According to r²SCAN, Pd$_{2}$MnV (#123) has an unscreened free-electron (Drude) plasma energy of 4.16 eV, a lowest principal unscreened plasma frequency of 4.05 eV, a first (lowest) plasmon energy of 10.14 eV, an α$_{s}$ (opaque sample) of 42 %, a luminous transmittance of a 10 nm thick film of 13 % and a hyperbolic bandwidth of 0.00 eV.
At the HSE level, WNb$_{3}$Te$_{7}$Se (#160) shows a largest absolute integrated magnetization in any Nb atomic sphere of 0.67 μ_B.
According to r²SCAN, tantalum(V) nitride (#63) has an effective mass of holes in the c direction of 0.49 m_0, a m*$_{h}$,b of 0.68 m_0 and a hole mass along the a-axis of 0.77 m_0.
At the r²SCAN+rVV10 level, Ta$_{2}$FeSe$_{5}$ (#63) (remark: metallic, and in good metals electrons carry most of the heat) shows a B/G of 1.75, a longitudinal sound velocity v$_{L}$ of 2.90 km s⁻¹, a transverse speed of sound of 1.65 km s⁻¹, a mean sound velocity v$_{m}$ of 1.84 km s⁻¹, a T$_{Debye}$ of 194 K and a minimum lattice thermal conductivity κ$_{min}$ of 0.44 W/m·K.
At the r²SCAN level, Ta$_{3}$S$_{4}$ (#176) shows a real part of the dielectric function at 633 nm of 6.3 and a dielectric loss factor ε″ at 633 nm wavelength of 12.
According to r²SCAN, Zn$_{6}$Sc$_{5}$Ca (#71) has an intraband plasma frequency of 3.65 eV, a root mean square (RMS) electron velocity on the Fermi surface of 3.92 ×10⁵ m/s, a product of electrical resistivity ρ and carrier mean free path λ of 15.4 ×10⁻¹⁶ Ω m², a smallest intraband plasma frequency of 2.73 eV, a maximum Drude plasma frequency of 4.03 eV and a resistivity scaling figure of merit ρλ for the best axis of 12.8 ×10⁻¹⁶ Ω m².
At the r²SCAN level, lithium hexatitanate (#12) shows a conduction-band density-of-states effective mass of 18 m_0, an effective DOS N$_{c}$ (T = 300 K) of 1.9e+21 cm⁻³, a ΔE to next CB of 0.04 eV, a hole eff. mass of 11 m_0, a m$_{h}$* (DOS) of 16 m_0 and a N$_{v}$ at 300 K of 1.6e+21 cm⁻³.
At the r²SCAN+rVV10 level, NpAcCs$_{2}$Se$_{4}$ (#10) shows an electron band mass of 0.50 m_0.
According to r²SCAN, LaCa$_{3}$B$_{24}$ (#65) has an interband part of Im ε(ω) at a photon energy of 0.5 eV of 9.3, an interband part of Im ε(ω) at a photon energy of 0.75 eV of 1.8, an interband part of Im ε(ω) at a photon energy of 1 eV of 0.54, an interband part of Im ε(ω) at a photon energy of 1.25 eV of 0.24, an interband part of Im ε(ω) at a photon energy of 1.5 eV of 0.17 and an interband part of Im ε(ω) at a photon energy of 2 eV of 0.46.
According to r²SCAN shifted to the HSE06 gap, V$_{3}$AgO$_{8}$ (#11) has a zero-frequency electronic refractive index of 2.42, a high-frequency relative permittivity of 5.85, a refractive index at 589 nm of 2.64, a long-wavelength refractive-index anisotropy of 0.276, a birefringence at 589 nm of 0.387 and a photon energy hν at the 1 per micron onset of direct absorption of 2.32 eV.
According to r²SCAN, Al$_{3}$Ti$_{4}$Sc$_{2}$C$_{3}$ (#15) has an elastic stiffness C46 of -0.8 GPa.
At the r²SCAN+U+rVV10 level, V$_{3}$OF$_{11}$ (#2) shows a mean Bader basin volume V$_{Bader}$ of V of 6.5 Å3, a mean Bader basin volume V$_{Bader}$ of O of 13.5 Å3 and a mean Bader basin volume V$_{Bader}$ of F of 13.6 Å3.
According to r²SCAN+rVV10, NaH$_{2}$SI (#51) has an occupation n_1s per H atom of 0.6, a hydrogen 1s band centre (filled states only, valence band top at zero) of -5.18 eV, an occupation n_3p per S atom of 4.5, an occupation n_5p per I atom of 5.7 and an iodine 5p band centre (filled states only, valence band top at zero) of -0.61 eV.
At the r²SCAN+rVV10 level, AuLa$_{6}$Se$_{5}$ (#12) shows an unscreened free-electron (Drude) plasma energy of 2.12 eV, a lowest principal unscreened plasma frequency of 1.84 eV, a first (lowest) plasmon energy of 11.56 eV, a Q$_{LSP}$ (−ε′/ε″) at 633 nm of 0.58, an α$_{s}$ (opaque sample) of 51 % and a luminous transmittance of a 10 nm thick film of 71 %.
According to r²SCAN, Ni$_{2}$ScLaAs$_{2}$ (#164) has an atomic volume of 18.0 Å³ per atom.
At the r²SCAN+rVV10 level, SrSn$_{2}$Br$_{6}$·5H$_{2}$O (#15) shows an occupation n_1s per H atom of 0.4, a hydrogen 1s band centre (filled states only, valence band top at zero) of -7.74 eV, an occupation n_4p per Br atom of 5.5 and a bromine 4p band centre (filled states only, valence band top at zero) of -1.80 eV.